First-principles data

crystal	space group	method	lattice constant a [Å]	lattice constant b [Å]	unit-cell parameter c [Å]	mass per unit volume [g cm⁻³]	mean nearest-neighbour distance [Å]	β (conventional cell) [deg]
monoclinic ordered In$_{0.75}$Al$_{0.25}$Sb	Cm, monoclinic	DFT (r2SCAN)	29.92	4.576	7.902	5.290	2.756	94.98